Computed values

r2SCAN+rVV10 predicts that a neutral Te vacancy in trigonal PtZrS3Te (P3m1) (24-atom cell, from the pure elements) has a formation energy of 1.98 eV.

r²SCAN gives neutral antisite Cu on the Ga sublattice (3-fold site) in monoclinic Ga3Cu2Zr2 (P21/m) (28-atom cell, from the pure elements) a formation energy of 1.30 eV.

HSE gives neutral antisite Pt on the Te sublattice in a sheet of Pd2PtTe3Se3 (36-atom cell, from the pure elements) a formation energy of 1.72 eV.

LDA predicts that a neutral Sn interstitial in Sc2SnN (P63/mmc) (32-atom cell, from the pure elements) (remark: doubtful: it includes the strain energy of another functional's geometry) has a formation energy of 6.01 eV.

HSE predicts that a neutral Ni vacancy in tetragonal Ni2CaSiAs (I4mm) (25-atom cell, from the pure elements) (remark: doubtful: it includes the strain energy of another functional's geometry) has a formation energy of 1.26 eV.

MS-B86bl gives a neutral Mg vacancy in Ca3MgO4 (Pmmm) (32-atom cell, from the pure elements) (remark: doubtful: it includes the strain energy of another functional's geometry) a formation energy of 7.10 eV.

GGA-PBEsol predicts that a neutral Mg vacancy (next to 4 Te) in monoclinic Zn2Mg2STe3 (Pm) (32-atom cell, from the pure elements) (remark: doubtful) has a formation energy of 3.19 eV.

SevenNet-0 (machine-learned potential) gives neutral antisite In on the Sb sublattice (site 3 of 3) in monoclinic Al2In3Sb5 (Cm) (30-atom cell, from the pure elements) a formation energy of 1.03 eV.